Simulation summary

Ag2ZnSnS4 [I-42m], -0.5% biaxial strain in the (110) plane | HSE | atomic volume: 23 Å³/atom
AlY₃N [Pm-3m], (111) plane strained biaxially by -0.8% | HSE | atomic volume: 21 Å³/atom